Compound & Space group & Case & Theory & Remark & Result \\
\hline
P21/c HfO$_2$ with 3.12% of the cations replaced by Ba, charge-balanced by O vacancies at 1.56% site concentration & - & clamped to the polar phase's (111) plane at +1% biaxial strain, in its own lowest orientation, one quasi-random Hf31BaO63 cell & r2SCAN meta-GGA & not checked against measurements & computed band gap (counting any defect levels) 4.52 eV \\
amorphous Ta$_2$O$_5$ substrate (OH density 4.7/nm²) after the Ru(EtCp)2 precursor chemisorbs on O-H* and loses one ligand as EtCpH to leave O-Ru(EtCp)* & - & reaction Ru(EtCp)* + H2 → RuH(EtCp)* + H* (with that H on an atom that held the fragment), 1.27 nm² cell, gas at 10 Pa & transition-state theory on ωB97M-V//r2SCAN+rVV10 & not checked against measurements; one patch of a glass that a learned potential made; the adsorbed molecule has a nearly broken bond; the product can fall back, so it assumes a further step that takes 1 s; the slab has a lower form & log10 of the net rate per site in s⁻¹, ignoring competing reactions (150 °C) -14.8; log10 of the net rate per site in s⁻¹, ignoring competing reactions (250 °C) -14.0; log10 of the net rate per site in s⁻¹, ignoring competing reactions (350 °C) -13.5; log10 of the net rate per site in s⁻¹, ignoring competing reactions (450 °C) -13.1 \\
the gas-phase dissociation ReO3(NH2)⁻ → ReO2(NH2) + O⁻ & - & - & ωB97M-V//ωB97X-D3(BJ) & not checked against measurements & dissociation energy at 0 K 5.65 eV \\
gaseous CoBr(CO)3 & - & name: bromotricarbonylcobalt & ωB97M-V//ωB97X-D3(BJ) & a ground state's spin is unsure & Co 3d share of the orbital emptied by vertical ionization 64 %; C 2p share of the orbital emptied by vertical ionization 12 %; Br 4p share of the orbital emptied by vertical ionization 12 %; O 2p share of the orbital emptied by vertical ionization 8 %; root-mean-square radius of the orbital emptied by vertical ionization 1.5 Å \\
4H-silicon carbide & P6$_3$mc & $\mathrm{N_{C}}$-$\mathrm{F_{C}}$ pair, 4H polytype, charge -1, spin 1/2, on the hexagonal site of C and the quasi-cubic site of C, about C1 symmetry, nucleus: C with 4 Si at 1.85 to 1.92 Å, 3.68 Å from the atom with the most spin & HSE06 hybrid DFT & - & principal ¹³C hyperfine value (smallest in size) 17.4 MHz; principal ¹³C hyperfine value (middle in size) 17.7 MHz; principal ¹³C hyperfine value (largest in size) 23.9 MHz; core-polarization part of the isotropic ¹³C hyperfine coupling -1.63 MHz \\
breaking of the Si-N bond by H$_2$PO$_4$⁻(aq) in SiN_x modeled as the cluster Si(NH$_2$)$_2$F-NHSiH$_3$ & - & 3 further explicit waters, etchant at 1 mol/L, associative path & ωB97M-V/SMD//B3LYP-D4 & this method missed its lab check & electronic energy of the reactant complex relative to the separated reactants -43.6 kJ/mol; electronic energy of the first transition state relative to the separated reactants (Si-O forms and H transfer) -41.1 kJ/mol; electronic energy of the first intermediate relative to the separated reactants (adduct) -106.3 kJ/mol; electronic energy of the second transition state relative to the separated reactants (H transfer) -63.9 kJ/mol; electronic energy of the second intermediate relative to the separated reactants (adduct) -89.4 kJ/mol \\
*CHC → *C2 + *H on the Al/Sc-terminated Al$_3$Sc(111) facet & - & - & optB88-vdW//rev-vdW-DF2 & the same calculation in rev-vdW-DF2 missed its lab check; the surface itself rearranges & activation barrier from the adsorbed reactant 0.89 eV \\
p(2×2) asymmetric-dimer structure of clean Si$_{0.5}$Ge$_{0.5}$(100) & - & Si2H6 adsorbed, 1.22 nm² cell, gas at 10 Pa & transition-state theory on HSE06-D3(BJ)//r2SCAN+rVV10 & not checked against measurements; one random arrangement of the alloy & log10 of the equilibrium fractional coverage by the intact molecule, ignoring reactions (250 °C) -4.3 \\